DFT results

Si(OEt)4 adsorbed on α-cristobalite SiO2(101) with 2.4 OSiMe3 and 2.4 OH per nm², coverage 0.61 per nm², intact by HSE06-D3//r2SCAN+rVV10 (remark: not checked against measurements; one of several forms of this termination) -> adsorption energy (negative if bound) -0.88 eV
adsorbed NH3 on amorphous Al2O3 at an OH coverage of 7.2 groups per nm², adsorbed without dissociation, 0.90/nm² by RPA@PBEsol//r2SCAN+rVV10 (remark: not checked against measurements; one small patch, and a learned potential made the glass; the surface is metastable, as it has a lower form) -> adsorption energy (negative if bound) -1.11 eV
Ta(NtBu)(NEt2)3 adsorbed on amorphous HfO2 with 6.7 OH per nm², adsorbed without dissociation, 0.42/nm² by HSE06-D3//r2SCAN+rVV10 (remark: not checked against measurements; one small patch, and a learned potential made the glass; at best metastable, as a reacted form is lower in r2SCAN+rVV10) -> adsorption energy (negative if bound) -1.77 eV
NF3 adsorbed on TiN(111) terminated by a complete O layer on the sites of the next N layer, adsorbed without dissociation, 1.08/nm² by r2SCAN+rVV10 (remark: not checked against measurements; an idealized termination; at best metastable, as a reacted form is lower in r2SCAN+rVV10) -> adsorption energy (negative if bound) -0.21 eV
trifluoroacetylacetone (enol) adsorbed on Si(100)-(2×1), with one H on each dimer atom, adsorbed without dissociation, 0.85/nm² by rev-vdW-DF2//r2SCAN+rVV10 (remark: not checked against measurements; at best metastable, as a reacted form is lower in r2SCAN+rVV10) -> adsorption energy (negative if bound) -0.35 eV
Hf(NEtMe)4 adsorbed on β-Si3N4(0001) with 6.0 NH2 and 6.0 NH per nm², adsorbed without dissociation, 0.67/nm² by rev-vdW-DF2//r2SCAN+rVV10 (remark: not checked against measurements) -> adsorption energy (negative if bound) -0.73 eV
MoF6 adsorbed on Mo(110) precovered with 10.7 F per nm², 1.12 nm² cell by r2SCAN+rVV10//rev-vdW-DF2 (remark: the same calculation in rev-vdW-DF2 missed its lab check on clean surfaces; the layer rearranges into a higher form than its reference, and a lower one may exist; the layer has a lower arrangement that the search missed) -> adsorption energy (negative if bound) -2.42 eV, change in adsorption energy from the clean surface (positive if weaker) 0.96 eV